{"formula": "Ti2S3Se", "sg": "P3m1", "case": "neutral S vacancy (site 1 of 3), 24-atom cell", "xc": "PBE+D3(BJ)", "remark": "doubtful", "density of states within about 0.4 eV of the Fermi level [states/eV per atom]": 0.464}
{"formula": "Mg5Se2Te3", "sg": "C2/m", "case": "neutral Mg vacancy (site 3 of 3), 40-atom cell", "xc": "PBE", "remark": "doubtful", "computed widest gap near the Fermi level [eV]": 0.714}
{"formula": "ordered Zr0.5Ti0.5N(1 1 0)", "sg": "P4/mmm", "case": "4.5 Å film", "xc": "PBE", "work function [eV]": 2.54}
{"formula": "Al4Zr2C5", "sg": "R-3m", "case": "neutral Al-on-Zr antisite, 44-atom cell, from the pure elements", "xc": "MACE-MPA-0 (machine-learned potential)", "formation energy [eV]": 3.43}
{"formula": "HfTi2N3", "sg": "P2/m", "case": "C replacing N (C_N) (site 4 of 4), 1 in 12", "xc": "r2SCAN+rVV10", "density of states within about 0.4 eV of the Fermi level [states/eV per atom]": 0.376}
{"formula": "HgGeSe2(1 0 0)", "sg": "Pmn21", "case": "9.8 Å film", "xc": "PW91", "remark": "doubtful: it includes the strain energy of another functional's geometry", "surface energy [J/m²]": 0.26}
{"formula": "CdI2-type platinic oxide", "xc": "r2SCAN", "hole mass (harmonic mean over directions) [m_e]": 2.348}
{"formula": "SnGeSTe", "sg": "R3m", "case": "(11-20) surface, 6.2 Å film", "xc": "PBE", "electron affinity [eV]": 4.05}
{"formula": "β-ferrous telluride", "xc": "r2SCAN+rVV10", "lattice constant a [Å]": 3.597, "lattice constant c [Å]": 6.881, "observed": "a = 3.829, c = 6.288 Å (C38)"}
{"formula": "Bi2Te2Se", "sg": "R-3m", "case": "sheet, 2 layers", "xc": "r2SCAN+D3(BJ)", "computed smallest direct gap [eV]": 0.727, "observed": "bulk Bi2Te2Se (R-3m): band gap = 0.3 eV"}
{"formula": "bismuth orthoarsenate(0 0 1)", "sg": "I41/a", "case": "11.6 Å film", "xc": "PBE+D3", "remark": "doubtful: it includes the strain energy of another functional's geometry", "surface energy [J/m²]": 0.82}
{"formula": "InGa5P6", "sg": "Cm", "case": "neutral P monovacancy (V_P) (site 4 of 4), 36-atom cell, from the pure elements", "xc": "r2SCAN", "remark": "doubtful: it includes the strain energy of another functional's geometry", "formation energy [eV]": 4.01}
{"formula": "V2CO2", "sg": "I-4m2", "case": "atomically thin sheet, 1 layer", "xc": "LDA", "density of states within about 0.2 eV of the Fermi level [states/eV per atom]": 0.788, "spin polarisation near the Fermi level [%]": 43.46, "largest spin moment on one atom [μB]": 0.426}
{"formula": "HfSiN2O", "sg": "P21", "case": "In substituting for Si, 1 in 6", "xc": "r2SCAN+D3(BJ)", "net spin moment of the cell [μB]": 1, "largest spin moment on one atom [μB]": 0.495}
{"formula": "LiFeP", "sg": "P4/nmm", "xc": "PBEsol", "lattice constant a [Å]": 3.661, "lattice constant c [Å]": 5.866, "density [g/cm³]": 3.962, "mean distance to the nearest neighbour [Å]": 2.337, "shortest distance between two atoms [Å]": 2.200, "observed": "a = 3.692, c = 6.031 Å (anti-PbFCl structure)"}
{"formula": "lead metastannate", "sg": "R3c", "xc": "PW91", "remark": "doubtful: it includes the strain energy of another functional's geometry", "formation energy [eV per atom]": -1.44}
{"formula": "orthorhombic disilver sulfate(0 1 0)", "sg": "Fddd", "case": "8.5 Å film", "xc": "LDA", "remark": "doubtful: it includes the strain energy of another functional's geometry", "surface energy [J/m²]": 0.64}
{"formula": "C16 Zr2Ni", "sg": "I4/mcm", "case": "Au substituting for Ni, 1 in 8", "xc": "PBE", "substitution energy [eV]": -0.10}
{"formula": "Ga2AlP3", "sg": "P3m1", "case": "neutral F interstitial, 24-atom cell", "xc": "PBE", "largest shift of a host atom [Å]": 0.185}
{"formula": "CoNiSi(1 1 0)", "sg": "F-43m", "case": "3.8 Å film", "xc": "PBE", "surface energy [J/m²]": 1.59}
{"formula": "carbon(10-11)", "sg": "R-3", "case": "10.3 Å film, hydrogen-capped", "xc": "PBE", "computed smallest direct gap [eV]": 4.688, "observed": "bulk C (diamond, Fd-3m): smallest direct gap = 7.02 eV (single crystal, 295 K, type IIb, optical)"}
{"formula": "HfPt2Se5Te", "sg": "Cm", "xc": "optB88-vdW", "formation energy [eV per atom]": -0.64}
{"formula": "CoFe(0 1 0)", "sg": "Imma", "case": "5.9 Å film", "xc": "PBEsol", "work function [eV]": 4.94}
{"formula": "YIrAl", "sg": "Imma", "xc": "SevenNet-l3i5 (machine-learned potential)", "shear modulus (Hill average) [GPa]": 40.36, "Young's modulus (Hill average) [GPa]": 109.7}